Calculated properties

3-layer stack of α-In2Se3-type Ga2Se3 (fourfold side down) in AbBcA BcCaB CaAbC stacking, stacking notation starts at the bottom, capitals mark anions by rev-vdW-DF2 with spin-orbit coupling (remark: not checked against measurements; rough, as the gap is nearly or fully closed) => projected weight of the lowest-energy conduction band state on layer 2 from the bottom 1 %, projected weight of the lowest-energy conduction band state on layer 3 from the bottom 96 %